First-principles data

With B3LYP-D4/C-PCM with 12 explicit outer waters, we obtain for [Sr(C4H4O6)(OH)(H2O)5]- in aqueous media (dodecahedral, singlet, ligand bound by 2 carboxyl O, protonated at alcohol O ×2; ligand, in any protonation state: L-tartrate) a mean coordination bond length ⟨Sr–O(carboxyl)⟩ of 2.630 angstrom, a mean strontium–oxygen distance for coordinated OH⁻ of 2.558 angstrom, a mean Sr–O(aqua) distance of 2.703 angstrom, a number of solute–outer water hydrogen bonds with the solute as donor of 8 and a H-bond count with outer waters (solute as acceptor) of 11.